formula	space group	system	method	remark	result
4H-SiC	-	arsenic-phosphorus pair (As$_{\mathrm{Si}}$–P$_{\mathrm{C}}$), on the hexagonal site of C and the quasi-cubic site of Si, net spin 1 μB at charge +1 and 0 μB at charge 0	DD-r²SCAN + one-dimensional multiphonon theory with HSE06 coupling	one charge is never the lowest (negative U); the same atoms are lower as another defect; from an extrapolated curve; near or past the s-wave limit, so it only shows fast capture; such values missed their lab check badly, and real capture can be far faster	direct nonradiative multiphonon electron capture cross section at T = 300 K, initial charge state +1 1e-13 cm²
AlN	-	substitutional platinum impurity at the aluminum site, net spin 1 μB at charge -2 and 0 μB at charge -3	HISS + one-dimensional multiphonon theory with HSE06 coupling	such values missed their lab check badly, and real capture can be far faster	direct nonradiative multiphonon electron capture cross section at T = 300 K, initial charge state -2 8.7e-21 cm²
α-Al$_2$O$_3$	R$\bar{3}$c, no. 167	platinum interstitial defect, net spin 1 μB at charge -1 and 0 μB at charge -2, in a metastable form at charge -1	r²SCAN + one-dimensional multiphonon theory with HSE06 coupling	one charge is never the lowest (negative U); one vibration describes it poorly; other routes probably dominate; such values missed their lab check badly, and real capture can be far faster	direct MPE hole capture cross section at 300 K (initial charge -2) 3.4e-21 cm²
ZnO	-	substitutional arsenic impurity at the oxygen site, net spin 1 μB at charge +2 and 2 μB at charge +1, in a metastable form at charge +2	HSE06 + one-dimensional multiphonon theory	one charge is never the lowest (negative U); a lower electronic state was found; such values missed their lab check badly, and real capture can be far faster	direct MPE hole capture cross section at 300 K (initial charge +1) 2.1e-18 cm²; direct MPE hole capture cross section at 150 K (initial charge +1) 2.8e-19 cm²; direct MPE hole capture cross section at 450 K (initial charge +1) 5.2e-18 cm²; C$_p$ (300 K, direct multiphonon capture, defect charge q = +1 before capture) 1.9e-11 cm³/s; apparent activation energy E$_σ$ for hole capture at charge +1, from the cross-section near 300 K 0.06 eV
anatase TiO2	I41/amd	Cu on Ti's site, net spin 2 μB at charge -1 and 1 μB at charge -2	HSE06 + one-dimensional multiphonon theory	the carrier changes its orbital on the way; from an extrapolated curve; other routes probably dominate; such values missed their lab check badly, and real capture can be far faster	direct nonradiative multiphonon electron capture cross section at T = 300 K, initial charge state -1 1.2e-19 cm²; direct nonradiative multiphonon electron capture cross section at T = 150 K, initial charge state -1 5.3e-20 cm²; direct nonradiative multiphonon electron capture cross section at T = 450 K, initial charge state -1 2.5e-19 cm²; direct multiphonon electron capture coefficient at 300 K for the defect in charge state -1 1.5e-12 cm³/s; activation energy of the electron capture cross-section near 300 K, charge state -1 0.04 eV
hafnon (HfSiO$_4$)	-	substitutional manganese impurity at the hafnium site, net spin 5 μB at charge +2 and 4 μB at charge +1	HISS + one-dimensional multiphonon theory with HSE06 coupling	the spin is unsure; one vibration describes it poorly; the carrier changes its orbital on the way; from an extrapolated curve; such values missed their lab check badly, and real capture can be far faster	direct MPE hole capture cross section at 300 K (initial charge +1) 7.6e-22 cm²
bixbyite In2O3	Ia-3	Mg on In's site, on the In site with 6 O neighbours at a mean 2.19 Å, net spin 2 μB at charge +1 and 1 μB at charge 0	HSE06 + one-dimensional multiphonon theory	the same atoms are lower as another defect; from an extrapolated curve; other routes probably dominate; such values missed their lab check badly, and real capture can be far faster	direct nonradiative multiphonon electron capture cross section at T = 300 K, initial charge state +1 4.5e-18 cm²; direct nonradiative multiphonon electron capture cross section at T = 150 K, initial charge state +1 7.1e-19 cm²; direct nonradiative multiphonon electron capture cross section at T = 450 K, initial charge state +1 1.5e-17 cm²; direct multiphonon electron capture coefficient at 300 K for the defect in charge state +1 1.1e-10 cm³/s; activation energy of the electron capture cross-section near 300 K, charge state +1 0.08 eV
Si	-	zinc-cobalt pair (Zn$_{\mathrm{Si}}$–Co$_{\mathrm{i}}$), net spin 0 μB at charge +1 and 1 μB at charge 0	HSE06 + one-dimensional multiphonon theory	may be a broken-symmetry spin state; the spin is unsure; the carrier changes its orbital on the way; such values missed their lab check badly, and real capture can be far faster	direct MPE hole capture cross section at 300 K (initial charge 0) 2.3e-14 cm²; direct MPE hole capture cross section at 150 K (initial charge 0) 4.2e-14 cm²; direct MPE hole capture cross section at 450 K (initial charge 0) 1.5e-14 cm²; C$_p$ (300 K, direct multiphonon capture, defect charge q = 0 before capture) 3.5e-07 cm³/s; apparent activation energy E$_σ$ for hole capture at charge 0, from the cross-section near 300 K -0.02 eV
GaAs	-	substitutional fluorine impurity at the arsenic site, net spin 1 μB at charge +1 and 0 μB at charge 0	HISS + one-dimensional multiphonon theory with HSE06 coupling	one charge is never the lowest (negative U); it has rearranged away from the named sites; one vibration describes it poorly; from an extrapolated curve; such values missed their lab check badly, and real capture can be far faster	direct MPE hole capture cross section at 300 K (initial charge 0) 1.2e-15 cm²
baddeleyite-type HfO$_2$	-	sulfur-hydrogen pair (S$_{\mathrm{O}}$–H$_{\mathrm{i}}$), on the O site with 3 Hf neighbours at a mean 2.08 Å, net spin 1 μB at charge +2 and 0 μB at charge +1	HISS + one-dimensional multiphonon theory with HSE06 coupling	it has rearranged away from the named sites; one charge is never the lowest (negative U); the host also self-traps holes; such values missed their lab check badly, and real capture can be far faster	direct MPE hole capture cross section at 300 K (initial charge +1) 6.2e-19 cm²
GaN	-	magnesium-vacancy pair (Mg$_{\mathrm{Ga}}$–V$_{\mathrm{Ga}}$), net spin 3 μB at charge -1 and 2 μB at charge -2	r²SCAN + one-dimensional multiphonon theory with HSE06 coupling	the spin is unsure; the pair isn't bound at some charges; from an extrapolated curve; other routes probably dominate; such values missed their lab check badly, and real capture can be far faster	direct nonradiative multiphonon electron capture cross section at T = 300 K, initial charge state -1 7.7e-22 cm²; direct MPE hole capture cross section at 300 K (initial charge -2) 6e-18 cm²
tetragonal SrTiO$_3$	-	substitutional mercury impurity at the titanium site, net spin 0 μB at charge 0 and 1 μB at charge -1, in a metastable form at charge 0	HISS + one-dimensional multiphonon theory with HSE06 coupling	one charge is never the lowest (negative U); depends on the cell's size; may include a distortion of the host itself; such values missed their lab check badly, and real capture can be far faster	direct nonradiative multiphonon electron capture cross section at T = 300 K, initial charge state 0 6.1e-18 cm²